First-principles data

reaction RuCp2* → Ru(cyclo[CCHCHCHCH])(Cp)* + H* on Ru(10-15) precovered with 8.9 NH per nm², cell cross-section 1.69 nm^2 by harmonic transition-state theory on optB88-vdW//rev-vdW-DF2 (remark: the same calculation in rev-vdW-DF2 missed its lab check on clean surfaces' barriers; may be too fast, as any rise to the separated fragments isn't counted) -> log10 k_fwd (s⁻¹) at 200 °C 6.3, log10 k_fwd (s⁻¹) at 300 °C 7.4, log10 k_fwd (s⁻¹) at 400 °C 8.2
reaction MoHCp(CO)3* → MoCp(CO)3* + H* on Mo(110) precovered with 11.4 O per nm², cell cross-section 1.75 nm^2 by harmonic transition-state theory on optB88-vdW//rev-vdW-DF2 (remark: the same calculation in rev-vdW-DF2 missed its lab check on clean surfaces' barriers; a bond is so stretched that an adsorbate may be little more than its pieces; it may split as it lands; the layer has a lower arrangement that the search missed; may be too fast, as any rise to the separated fragments isn't counted) -> log10 k_fwd (s⁻¹) at 200 °C 5.7, log10 k_fwd (s⁻¹) at 300 °C 7.0, log10 k_fwd (s⁻¹) at 400 °C 7.9
loss of one H atom from adsorbed NH2NH to the Rh(100) surface, leaving NH2N* and H* by harmonic transition-state theory on RPBE//rev-vdW-DF2 -> log10 k_fwd (s⁻¹) at 200 °C 6.2, log10 k_fwd (s⁻¹) at 300 °C 7.7, log10 k_fwd (s⁻¹) at 400 °C 8.7, log10 of the reverse reaction rate per site in s⁻¹ at unit coverages and 300 °C 4.2
the reaction CH3OH* → CH3O* + H* on Ir(111) precovered with 1.9 (MeCp) per nm², 1.61 nm² cell by harmonic transition-state theory on rev-vdW-DF2 (remark: this method missed its lab check on clean surfaces' barriers) -> log10 k_fwd (s⁻¹) at 200 °C 6.4, log10 k_fwd (s⁻¹) at 300 °C 7.2, log10 k_fwd (s⁻¹) at 400 °C 7.8, log10 of the reverse reaction rate per site in s⁻¹ at unit coverages and 300 °C 8.6